compound, system, method, net spin moment [μ_B/atom]
CuAl2-type CrSb2, "(101) surface, d_slab = 10.8 Å", DFT-r2SCAN, 1.04